DFT results

As measured, NaTaO3 (Pnma) has a density of 7.119 g/cm³ (perovskite type, X-ray cell volume). According to DFT (r2SCAN), orthorhombic NaTaO3 in Pnma has a density of 7.15 g/cm3, a signed distance to the hull of all other phases (positive above) of -56 meV per atom and a cohesive energy of 6.41 eV atom⁻¹. According to r2SCAN+U, MnZrO3 in R3c has a mean atomic volume of 12 A^3/atom. According to DFT (r2SCAN), FeGe(31-2) surface in C2/m has a work function φ of 4.6 eV. At the G0W0 from r2SCAN (with r2SCAN's spin-orbit coupling added) level, MgZn3S4 in Pmn2_1 shows a calculated E_g^dir (G0W0+SOC) of 4.14 eV and a calculated difference between the direct and fundamental band gaps (G0W0+SOC) of 0.00 eV. At the HSE06, as a correction to r2SCAN+rVV10 level, AgCuInGaTe4(110) surface in I-4 shows an IP (HSE06, most stable facet) of 5.25 eV and an E_vac − E_C (HSE06) of 3.99 eV. According to DFT (r2SCAN), Pm2InTe in Fm-3m has a formation energy per atom of -0.8 eV atom⁻¹. At the DFT (r2SCAN) level, Bi2Mo3O12(010) surface in P2_1/c shows a surface energy σ of 0.3 J m-2. According to r2SCAN+rVV10, ZnSiF6(01-12) surface in R-3 has a surface energy σ of 0.6 J m-2. According to RPBE, CdSnBiAs in R3m (remark: on (01−12)) has an EDL capacitance calculated with the RPBE functional of 15.6 μF/cm² and a RPBE potential of zero charge U_PZC of -0.67 V. At the the study of adsorption in HSE06 (starting from r2SCAN+rVV10's structures) level, the (010) surface of Ga2Te3 in Cc shows an energy of sulfur adsorption with the Heyd–Scuseria–Ernzerhof (HSE06) functional of 0.34 eV. At the the study of adsorption in HSE06+D4 (starting from r2SCAN+rVV10's structures) level, the (001) surface of Bi2OSe2 in P4/nmm shows a ΔE_H* (HSE06+D4) of 1.34 eV. At the DFT (r2SCAN) level, the (332) surface of tetragonal Mo2B in I4/mcm shows a work function φ of 4.5 eV.